Simulation summary

Q: What does DFT-HSE06 give for hexagonal Rh3V [P63/mmc]?
A: The average DOS within approximately ±0.4 eV of the Fermi level is 0.508 states/eV per atom.